First-principles data

We ran r2SCAN+rVV10 shifted to the HSE06 gap on monoclinic YAgTeSe (#4) and found that its refractive index n (λ → ∞) is 2.93, its electronic dielectric constant is 8.61, its n at 589 nm is 3.48, its birefringence in the long-wavelength limit is 0.096, its Δn at 589 nm is 0.016 and its direct absorption onset at α = 1 μm⁻¹ is 2.03 eV.
We ran r²SCAN on Pt3Al2 (P-3m1) and found that its interband ε_2 at 0.5 eV is 73, its interband ε_2 at 0.75 eV is 36, its interband ε_2 at 1 eV is 21, its interband ε_2 at 1.25 eV is 19, its interband ε_2 at 1.5 eV is 20 and its interband ε_2 at 2 eV is 17.